Calculated properties

At the DFT (r2SCAN) level, Ni₅Pt₃ [Cmmm] shows a ρλ along the worst axis of 6.61 ×10⁻¹⁶ Ω m² and a spin polarization of the current of 23 %.
At the DFT (r2SCAN) level, EuAgAs [P6₃/mmc] shows an ε2 at 3 eV excluding the intraband (Drude) term of 16 and an ε2 at 5 eV excluding the intraband (Drude) term of 7.6.
At the DFT (r2SCAN) level, Ti₃Cu₄Si₂ [P6̄2m] shows an ε2 at 0.5 eV excluding the intraband (Drude) term of 45, an ε2 at 0.75 eV excluding the intraband (Drude) term of 37, an ε2 at 1 eV excluding the intraband (Drude) term of 33, an ε2 at 1.25 eV excluding the intraband (Drude) term of 32, an ε2 at 1.5 eV excluding the intraband (Drude) term of 30 and an ε2 at 2 eV excluding the intraband (Drude) term of 27.
At the DFT (r2SCAN) level, AgGa₃As₂Se₂ [P4̄m2] shows an electronic band gap at the r2SCAN level without SOC of 0.45 eV.
At the DFT (r2SCAN) level, Nb₂CrRu [Fm3̄m] shows a density of electronic states at εF of 0.38 per eV per atom.
According to r2SCAN+rVV10, CuHgPaTe₃ [P2₁/m] has a computed E_gap of 0.4 eV.
At the r2SCAN+rVV10 level, U2AuSb4 [P-4m2] shows a size of the spin moment per uranium atom with spin-orbit interaction included of 2.29 μB.
At the r2SCAN+rVV10 level, C₁₄H₂₀N₄S [P2₁] shows a first-neighbor distance r(H–N) of 1.04 angstrom, a first-neighbor distance r(C–H) of 1.08 angstrom, a first-neighbor distance r(C–N) of 1.30 angstrom, a shortest N–N distance of 1.33 angstrom and a first-neighbor distance r(C–S) of 1.71 angstrom.
According to r2SCAN+U, AgCu2NiCl6 [R-3] has a spontaneous magnetization of 0.055 T and a spin polarization at the Fermi level of 100 %.
At the r2SCAN+rVV10 level, Ba₁₂Pd₅Cu [C2/m] shows a ΔEf of -0.3 eV/atom.
At the r2SCAN shifted to the HSE06 gap level, GdCuOTe [P4/nmm] shows a computed optical absorption onset relative to Eg of 0.49 eV, an absorption threshold for vertical transitions at α = 10 μm⁻¹ of 3.45 eV, an α_dir(589 nm) of 0.00 per μm and an ideal solar cell efficiency for a 0.5 μm thick absorber with direct absorption only of 8.1 %.
According to hybrid DFT (HSE06), Mn3Fe2W(PO4)6 [P1] has a computed smallest direct band-gap energy Eg,dir of 1.62 eV and a bandgap calculated with spin–orbit coupling (SOC) of 1.61 eV.